crystal & space group & functional & result \\
\hline
SrNi5As3 & Cmcm & DFT (PBE) & cell volume per atom 15.3 A^3/atom \\
Sn2Cs2Se5 & C2, no. 5 & r2SCAN+rVV10 & cell volume per atom 34.5 A^3/atom \\
Eu3SbN & Pm-3m, no. 221 & r2SCAN meta-GGA & bulk elastic modulus 58 GPa \\
CrMnK3O8 & R3m, no. 160 & HSE06 hybrid DFT & calculated smallest direct gap 2.10 eV \\
Au4P2S6 & C2/m & optB86b-vdW & formation energy per atom -0.08 eV/atom \\
RbB2F7 & C2 & r2SCAN meta-GGA & r2SCAN high-frequency relative permittivity 1.68 \\
Sn2Mn2Ba & I4/mmm, no. 139 & r2SCAN meta-GGA & cell volume per atom 26.6 A^3/atom \\
Cs2Al2S3Br2 & R32 & DFT (PBE) & cell volume per atom 39.7 A^3/atom \\